First-principles data

Compound & Space group & Case & Functional & Remark & Result \\
\hline
Al7BN8 & Cm & Ta on B's site, an ordered alloy & DD-RSH-CAM & - & distance from the Ta atom to its nearest neighbour, N (charge -1) 2.14 Å; displacement of the Ta atom from the lattice site (charge -1) 0.34 Å; distance from the Ta atom to its nearest neighbour, N (charge -2) 2.06 Å; displacement of the Ta atom from the lattice site (charge -2) 0.36 Å; distance from the Ta atom to its nearest neighbour, N (charge -4) 2.05 Å; displacement of the Ta atom from the lattice site (charge -4) 0.35 Å \\
Si0.5Ge0.5(100), with OH on each dimer's Si and H on its Ge, on alternate sides of the row & - & etch step (*Ge)(*GeH)(*Si)Si(OH) + HBr(g) → (*GeH)(*Si)SiBr(OH) + *GeH (HBr breaking the Si-Ge back bond), at the Si that starts bonded to O at 1.66, Si at 2.36, Ge at 2.39 and Ge at 2.47 Å, whose 2.39 Å bond breaks, 1.22 nm² cell & HSE06-D3(BJ)//r2SCAN+rVV10 & its k-points omit Γ, so the gap may be too wide; one random arrangement of the alloy & computed gap of the thin slab with its surface states (before the step) 1.89 eV; highest occupied level of the slab (before the step, relative to vacuum) -5.00 eV; lowest unoccupied level of the slab (before the step, relative to vacuum) -3.11 eV \\
α-cristobalite SiO$_{2}$(101) with 4.9 single Si-OH groups per nm² & - & reaction O-SiH2(NHtBu)* + NH3 → O-SiH2(NH2)* + tBuNH2 (co-reactant's ligand exchange; following O-H* + SiH2(NHtBu)2 → O-SiH2(NHtBu)* + tBuNH2; the grafted Si is bonded to one O of the surface), 1.63 nm² supercell & rev-vdW-DF2//r2SCAN+rVV10 & not checked against measurements & adsorption energy before reaction (negative if bound) -0.65 eV; reaction energy (from the separated reactants to the separated products) 0.43 eV; reaction energy (from the separated reactants to the separated products, at the best site found) 0.14 eV \\
CoSi-on-CoSi(100) thermal ALD (Co/Si-terminated starting surface, Co(CH$_{2}$CHCH$_{2}$)(CO)$_{3}$ pulse then SiH$_{2}$I$_{2}$ pulse) & - & doses: 10 Pa for 2 s then 100 Pa for 10 s, with 5 s purges & a mean-field microkinetic model on optB88-vdW//rev-vdW-DF2 (worse than guessing on published processes) & this model missed its lab check; growth from the precursor alone may be false; the model has no sink for the precursor's carbon, so any that stays limits growth; some by-products' volatility is assumed; unlimited, CVD-like growth from an endless supply of gas, off the film's composition, with solid C favoured & net Co growth per cycle (300 °C) 29 atoms/nm²; net Si growth per cycle (300 °C) 57 atoms/nm²; net Co growth per cycle (400 °C) 740 atoms/nm²; net Si growth per cycle (400 °C) 1500 atoms/nm² \\